AlN, Li_Al–Hf_Al, charge +1, spin 1, about Cs symmetry, nucleus: Al with 4 N at 1.87 to 1.89 Å, 1.89 Å from the atom with the most spin, mean of 2 alike, the lower in isotropic coupling's size of 2 such
functional: HSE
quadrupole coupling eQVzz/h of ²⁷Al: 3.90 MHz
field-gradient asymmetry η: 0.74
net spin on the atom (in its Voronoi cell): -0.002 electrons
net s spin on the atom (in its PAW sphere): -0.003 electrons
net p spin on the atom (in its PAW sphere): -0.005 electrons
net d spin on the atom (in its PAW sphere): 0.004 electrons

α-Al2O3, N_O–Ga_Al, charge 0, spin 1/2, about C1 symmetry, nucleus: Al with 5 O at 1.84 to 2.02 Å and 1 N at 2.03 Å, 2.03 Å from the atom with the most spin
functional: r2SCAN on HSE06 geometries
quadrupole coupling eQVzz/h of ²⁷Al: -2.77 MHz
net spin on the atom (in its Voronoi cell): 0.009 electrons